Simulation summary

| compound | symmetry | case | theory | result | expt. |
|---|---|---|---|---|---|
| InSbSe | Pnma | - | r2SCAN+rVV10 | heat of formation -0.42 eV per atom | - |
| AgMg$_{2}$GaTe$_{4}$ | I$\bar{4}$2m | point defect $\mathrm{Zn_{Ga}}$ | r2SCAN+rVV10, against HSE06's band edges | donor energy level below the bottom of the conduction band 2.02 eV; defect acceptor level above the valence band edge 0.16 eV; depth of the deepest CTL from the closest band edge 0.16 eV | - |
| fergusonite DyNbO$_{4}$ | - | - | DFT-r2SCAN | density 7.21 g/cm^3; signed distance to the hull of all other phases (positive above) -118 meV per atom | - |
| Ni2SnP | Pnma | (301) surface, no spin | DFT-r2SCAN | γ$_{surf}$ 1.17 J/m² | - |
| GaSb | P4/nmm | (001) slab | r2SCAN+rVV10 | work function φ 4.82 eV | GaSb (cubic, F-43m): work function 4.76 eV (300 K) |
| CaBeO$_{2}$ | I$\bar{4}$2d | - | DFT-r2SCAN | bulk modulus K 137 GPa | - |
| ZrSnO$_{4}$ | Cmmm | - | derived from HSE06, and from the study of self-trapping (r2SCAN, with the carrier's self-interaction removed), with any spin-orbit correction | theoretical E$_{g}$ (incl. any SOC shift) − STH level depth 2.45 eV | - |
| Zn$_{3}$SeS$_{2}$ | Cc | - | DFT-r2SCAN | heat of formation -0.93 eV per atom | - |
| Ge$_{5}$Te$_{4}$Se | Imm2 | - | r2SCAN+rVV10 | density 6.03 g/cm^3; signed distance to the hull of all other phases (positive above) 45 meV per atom; E$_{coh}$ 3.36 eV per atom | - |
| LiMg$_{7}$ | P$\bar{6}$m2 | - | DFT-r2SCAN | shear modulus 23 GPa; Young's modulus 57 GPa | - |
| rhombohedral Al$_{4}$C$_{3}$ | - | - | DFT-r2SCAN | bulk modulus K 171 GPa | bulk modulus 233 GPa |
| K$_{4}$TeO$_{5}$ | I4 | - | DFT-HSE06 | magnetization M 0.00 Bohr magnetons per atom | - |
| ZrTiAl | P6$_{3}$/mmc | - | DFT-r2SCAN | shear modulus 69 GPa; Young's modulus 172 GPa | - |
| Sr$_{3}$Nb$_{4}$O$_{12}$ | Im$\bar{3}$ | (110) slab | DFT-r2SCAN | γ$_{surf}$ 1.43 J/m² | - |
| MgZnTi$_{2}$O$_{6}$ | R3 | - | derived from HSE06, and from the study of self-trapping (r2SCAN, with the carrier's self-interaction removed), with any spin-orbit correction | theoretical bandgap with any SOC correction, minus the depth of the electron polaron level 3.60 eV | - |
| SnTe | Pnma | - | r2SCAN+rVV10 | density 6.35 g/cm^3; signed distance to the hull of all other phases (positive above) 13 meV per atom; E$_{coh}$ 3.26 eV per atom | SnTe (Fm-3m): cohesive energy 568 kJ/mol (heats of formation); SnTe (cubic, Fm-3m): density 6.472 g/cm³ (single crystal, 80 K) |
| MnPd$_{4}$ | Cmmm | - | DFT-r2SCAN | shear modulus 61 GPa; Young's modulus 163 GPa | - |
| Mg2CdZn2Te5 | I-4m2 | - | r2SCAN+rVV10 | degree of elongation of the equilibrium particle shape 1; flatness of the equilibrium crystal habit 1.04; surface area fraction of the dominant form on the equilibrium crystal shape 62 %; weighted surface energy of the Wulff shape 0.43 J/m²; formation energy of a 5 nm nanoparticle -0.603 eV per atom; sphericity of the equilibrium crystal shape 0.917 | - |
| Y11RhF36 | P1 | - | DFT-r2SCAN | shear modulus 46 GPa; Young's modulus 121 GPa | - |
| Y$_{3}$Zr$_{5}$N$_{8}$ | R$\bar{3}$m | - | DFT-r2SCAN | shear modulus 162 GPa; Young's modulus 392 GPa | - |
| Sm$_{2}$Mo$_{2}$C$_{3}$ | C2/m | - | r2SCAN+rVV10 | shear modulus 72 GPa; Young's modulus 189 GPa | - |
| Sr$_{3}$Ni$_{2}$Ga$_{9}$ | Immm | - | r2SCAN+rVV10 | theoretical E$_{g}$ 0.00 eV | - |
| NbMo4 | I4/mmm | - | DFT-r2SCAN | density 9.84 g/cm^3; signed distance to the hull of all other phases (positive above) 0 meV per atom; E$_{coh}$ 5.85 eV per atom; Fermi-level density of states 0.46 per eV per atom | - |
| CaZn$_{2}$(PO$_{4}$)$_{2}$ | P$\bar{1}$ | - | r2SCAN+U ΔSCF, scaled to measurement | estimated position of the lowest-energy 4f–5d absorption of trivalent cerium 3.91 eV | - |
| Ca$_{2}$ZnWO$_{6}$ | P2$_{1}$/c | (10$\bar{2}$) slab | DFT-r2SCAN | γ$_{surf}$ 1.17 J/m² | - |
| ErBiCl6 | Amm2 | - | r2SCAN+rVV10 | mean atomic volume 24.0 Å^3/atom | - |
| Li$_{2}$TaNbO$_{6}$ | R3 | point defect $\mathrm{Sc_{Nb}}$ | r2SCAN, against HSE06's band edges | donor energy level below the bottom of the conduction band 3.94 eV; defect acceptor level above the valence band edge 1.17 eV; depth of the deepest CTL from the closest band edge 1.36 eV; defect emission peak energy 2.35 eV; classical capture barrier height in the configuration coordinate diagram 0.99 eV | - |
| Cu$_{6}$SnWS$_{8}$ | P$\bar{4}$m2 | - | the study of doping limits (r2SCAN, against HSE06's band edges) | n-type doping limit below the CBM -0.072 eV; p-type pinning energy relative to the VBM 0.15 eV | - |
| NaSbO$_{2}$ | C2/c | - | DFT-r2SCAN | magnetization M 0.00 Bohr magnetons per atom | - |
| MgCd$_{2}$S$_{3}$ | Cmc2$_{1}$ | (100) slab | DFT-r2SCAN | IP 6.63 eV | - |
| Al6C3N2 | R-3m | - | DFT-HSE06 | magnetization M 0.00 Bohr magnetons per atom | - |
| Al$_{4}$C$_{2}$SeS | I$\bar{4}$ | point defect $\mathrm{Mg_{Al}}$ | r2SCAN, against HSE06's band edges | defect acceptor level above the valence band edge 1.04 eV; depth of the deepest CTL from the closest band edge 1.04 eV | - |